Computed values

| formula | symmetry | functional | remark | heat of formation [eV atom⁻¹] | lab value |
|---|---|---|---|---|---|
| B3 C1 Hf4 | P4/mmm, No. 123 | LDA | - | -0.57 | - |
| Au2 K6 S3 Se1 | R3, No. 146 | r2SCAN+D3(BJ)-ATM | doubtful: it includes the strain energy of another functional's geometry | -1.17 | - |
| CuC2N3 | Cmcm | LDA | doubtful: it includes the strain energy of another functional's geometry | 0.25 | - |
| Cd1 Mn6 V3 Zn2 | Cmmm, No. 65 | AM05 | doubtful: it includes the strain energy of another functional's geometry | 0.14 | - |
| Ag1 Cl5 Li4 | R-3m, No. 166 | LDA | - | -1.71 | - |
| fluorite-type CrO₂ | Fm-3m, No. 225 | rSCAN | doubtful: it includes the strain energy of another functional's geometry | -1.92 | CrO2 (P42/mnm): formation enthalpy = -598 kJ/mol (298 K) |
| Bi1 Sn2 Sr1 | P4/mmm, No. 123 | r²SCAN | - | -0.40 | - |
| Ca1 Ir2 O6 | P-31m, No. 162 | r²SCAN | - | -1.38 | - |
| Fe1 Nb1 Ti1 | Imma, No. 74 | r²SCAN | doubtful | -0.04 | - |
| Au1 Ni1 Rh4 | P4/mmm, No. 123 | LDA | - | 0.10 | - |
| Al2 As6 Ga1 In3 | P3m1, No. 156 | GGA-PBEsol | - | -0.26 | - |
| Ag2 Cd1 Ge1 S2 Se2 | C2, No. 5 | GGA-PBEsol | - | -0.30 | - |
| La1 Mg1 Sn2 | P4/mmm, No. 123 | r²SCAN | - | -0.57 | - |
| Pd3TeS2Se3 | P3m1 | rVV10 | - | -0.26 | - |
| N2 Ru1 Sr2 | I4/mmm, No. 139 | HSE | doubtful: it includes the strain energy of another functional's geometry | -0.55 | - |
| Br4 Cl1 I1 Zr2 | Pm, No. 6 | rev-vdW-DF2 | - | -1.66 | - |